With r2SCAN + Boltzmann transport with a constant mean free path, we obtain for Sc9Ni5Ge8 [Immm] (r2SCAN structure, axes a < b < c) (remark: not checked against measurements) a transverse orbital magnetoresistance Δρ/ρ at Bλ = 100 T nm (averaged over three axes) of 2.4 %, a transverse orbital magnetoresistance Δρ/ρ at Bλ = 1000 T nm (averaged over three axes) of 65 %, an orbital LMR at B × MFP = 100 T nm (mean of three axes) of 1.1 % and an orbital LMR at B × MFP = 1000 T nm (mean of three axes) of 22 %. With CCSD(T)//PBE0-D3(BJ), we obtain for the gas-phase reaction SiMe3(NEtMe) → SiMe3(NHMe) + C2H4 (remark: not checked against measurements) a ΔH_rxn at 298 K of 72.5 kJ/mol.